{"compound": "PtAlCrO6", "space_group": "P42nm", "system": "at 300 K", "method": "r2SCAN meta-GGA", "cubic forces at classical thermal displacements percent of harmonic": 12, "four phonon percent of heat carrying phonons scattering": 2, "tunnelling percent of conductivity": 1}
{"compound": "MgNi3B2", "space_group": "#181", "method": "r2SCAN meta-GGA", "compliances at 0 K (S11 + S12) [1/TPa]": 2.27, "compliances at 0 K (S13) [1/TPa]": -0.50, "compliances at 0 K (S33) [1/TPa]": 2.44}